Simulation summary

At the r²SCAN-D4//ωB97X-D3(BJ) level, the gas-phase ion-pair formation e⁻ + SnMe2(OMe)2 → SnMe(OMe)2⁺ + CH3⁻ + e⁻ (remark: not checked against measurements) shows a thermochemical threshold E<sub>th</sub>(0 K) of 9.77 eV.
According to r²SCAN+rVV10, the band of the rock of CH3 bonded to Si (mixed with the antisymmetric Si-C stretch of CH3 bonded to Si; the 2nd highest in wavenumber of 3 such; 2 modes per cell) at the reacting site after the step SiMe3Cl → SiMe3* + Cl* on Si(100)-p(2×2) (clean, buckled dimers) (1.2 nm² cell) (remark: the product may have lower forms) has a participation of the named motion in the band of 56 %.
At the scalar-relativistic r²SCAN level, the isolated neutral Mn–Pd diatomic system (lowest electronic state found, spin-unrestricted) shows a S² expectation value at an internuclear distance of 0.25 Å of 3.76, a S² expectation value at an internuclear distance of 0.3 Å of 0.75, a S² expectation value at an internuclear distance of 0.35 Å of 3.75, a S² expectation value at an internuclear distance of 0.4 Å of 3.75, a S² expectation value at an internuclear distance of 0.45 Å of 3.76 and a S² expectation value at an internuclear distance of 0.5 Å of 3.76.
At the HSE06 level, Ba-doped polar orthorhombic ZrO<sub>2</sub> (Pca2₁) with Ba on 9.38% of cation sites and charge-compensating vacancies on 4.69% of O sites (stress-free, one quasi-random Zr29Ba3O61 cell) (remark: not checked against measurements; the polar phase is strongly distorted) shows a calculated electronic band gap (counting any defect levels) of 5.28 eV.